Within r2SCAN meta-GGA, Nb6PdGa (Pm-3) is found to have a magnetic moment at the Nb site of 0.15 μB and a magnetic moment at the Pd site of 0.15 μB.